Simulation summary

Task: estimate the r2SCAN meta-GGA result for Zr12ZnIn3 (P4/mmm).
Answer: interband contribution to ε_2 at 3 eV 15 and interband contribution to ε_2 at 5 eV 5.5

Q: What does r²SCAN+rVV10 give for La8Ge3Se4S (R-3m)?
A: The interband contribution to ε_2 at 3 eV is 6.5 and the interband contribution to ε_2 at 5 eV is 7.1.